First-principles data

With HSE, we obtain for the complex formed by cadmium on the gallium site and manganese on the gallium site (Cd_Ga–Mn_Ga) in wurtzite gallium nitride (charge -1, spin 2, about Cs symmetry, nucleus: Ga with 4 N at 1.90 to 1.96 Å, 3.2 Å from the atom with the most spin, mean of 2 alike) (remark: the isotropic part lacks core polarization) a principal value of A(⁶⁹Ga) closest to zero of 22.2 MHz, a middle principal value of A(⁶⁹Ga) by magnitude of 22.7 MHz and a ⁶⁹Ga A-tensor eigenvalue of largest magnitude of 27.1 MHz.